isolated neutral Zn–Hg diatomic system, lowest electronic state found, classical scattering, repulsive part of the potential, vs. center-of-mass energy | scalar-relativistic CCSD(T) (remark: not checked against measurements) | momentum-transfer cross section at 100 eV 4.80 Å² | momentum-transfer cross section at 300 eV 3.08 Å²
isolated neutral Ge–In diatomic system, lowest electronic state found, classical scattering, repulsive part of the potential, vs. center-of-mass energy | scalar-relativistic Hartree-Fock (remark: not checked against measurements; the basis may hold a barely bound electron too tightly) | momentum-transfer cross section at 3000 eV 0.846 Å²